| formula | space group | system | functional | remark | result | experiment |
|---|---|---|---|---|---|---|
| FeScO3 | R32 | on the lattice of FeGaO3 | PBEsol0 | - | calculated VBM–CBM gap 4.70 eV | - |
| MgSn3O4 | - | 2D sheet | HSE06@PBE | - | calculated direct band gap 3.560 eV | - |
| GaSb4As5 | #8 | - | r2SCAN | doubtful | conduction-band effective mass 0.58 mₑ | - |
| Ag3Pd3Sn2 | #187 | - | PBEsol | - | formation energy -0.27 eV per atom | - |
| RuCo3Si8 | #12 | - | LDA | - | calculated VBM–CBM gap 0.00 eV | - |
| ZnSnO2 | #99 | - | PBEsol+D3(BJ) | - | frequency of the lowest Γ-point optical mode (negative values denote imaginary frequencies) 147.5 cm-1 | - |
| ordered WS0.25Se1.75 | #6 | +2.4% shear strain between [010] and [001] | HSE06@PBE | - | calculated direct band gap 1.547 eV | - |
| wurtzite ZnSe | P63mc | +3% biaxial strain in the (0001) plane | HSE06@PBE | - | calculated direct band gap 2.163 eV | unstrained ZnSe (wurtzite, P63mc): band gap = 2.8 eV |
| La2ScAlO6 | #123 | at 2 GPa | PBE | - | calculated VBM–CBM gap 3.01 eV | - |
| Ni2CuAl3 | #6 | - | EAM (force field) | doubtful: it relaxed to a cell whose proportions differ from the given one's by over 8%; without LO-TO splitting | maximum zone-center phonon frequency (no LO-TO splitting) 336 cm-1 | - |
| Ta2CS | #38 | - | PET-OMat-S (machine-learned potential) | - | V/N 14.5 Å³ per atom | - |
| LaNbSe4 | #88 | -1% biaxial strain in the (001) plane | PBE | - | V/N 28.7 Å³ per atom | - |